Simulation summary

Crystal  Symmetry  Case  Method  Remark  VBM depth below vacuum [eV]
Ga₇AlO₁₂  P1̄  (010) slab, terminated by O over Ga, O, Ga, 2 O, Ga, O, Ga, O, O and Al, from the bulk band edges  HSE06 hybrid DFT  -  8.64
GaAl3Sb4  P-43m  (210) surface, ending in half a plane of GaAl over 2 Sb, from the bulk band edges  HSE06 hybrid DFT  -  4.99
Cu₄Mo₅O₁₇  P1̄  (11̄0) slab, terminated by O over Cu, O and 2 O, from the bulk band edges  HSE06 hybrid DFT  -  6.43
Cs3Y2Br9  R-3c  (11-20) surface, ending in 2 Br over 2 Cs, from the bulk band edges  r2SCAN+rVV10  -  6.29
SrCaAuBi  F4̄3m  (111) slab, terminated by a half-occupied layer of Au over Sr, from the bulk band edges  HSE06 hybrid DFT  -  2.72
NaDyNiWO₆  P2₁  (001) slab, terminated by a half-occupied layer of Na₂O₂ over 2 O, from the bulk band edges  r2SCAN+U  4f levels left out  5.22
monoclinic Bi₄Ti₃O₁₂  -  (010) slab, terminated by 2 O over 2 O and O, from the bulk band edges  HSE06 hybrid DFT  -  7.23
Na₅MnO₄  Pmn2₁  (110) slab, terminated by Na over Na and O, from the bulk band edges  r2SCAN+U  -  1.89
delafossite AgScO2  R-3m  (01-15) surface, ending in half a plane of Ag over O, from the bulk band edges  r2SCAN meta-GGA  -  5.03
MgGa2TeSe3  P1  (001) surface, ending in half a plane of Ga over Te, from the bulk band edges  r2SCAN+rVV10  -  5.72
Zn2Ni11O13  Immm  (011) surface, ending in half a plane of Zn over O, Ni, O, Ni, O, Ni, O and Ni, from the bulk band edges  r2SCAN+U  -  5.30
Ca2SiB2O7  P-421m  (100) surface, ending in O over Ca, from the bulk band edges  r2SCAN meta-GGA  -  6.34
Cd₂SnSiP₄  I4̄  (001) slab, terminated by a half-occupied layer of P over CdSn, from the bulk band edges  HSE06 hybrid DFT  -  5.77
YWN₃  Ama2  (100) slab, terminated by YWN₃ over YWN₃, from the bulk band edges  r2SCAN meta-GGA  -  4.77
LaY₃O₆  C2  (201̄) slab, terminated by YO₃ over 2 La, from the bulk band edges  HSE06 hybrid DFT  -  5.26
TiGe₂O₆  C2/c  (100) slab, terminated by O over Ti, from the bulk band edges  r2SCAN meta-GGA  -  8.47